PBEsol run on Ni3AgAu2In6 (R-3), +1.5% biaxial strain in the (0001) plane finished: density of states within about 0.4 eV of the Fermi level = 0.463 states/eV per atom, energy relative to the unstrained cell = 4.072 meV/atom, mean in-plane stress, positive in tension = 2.232 GPa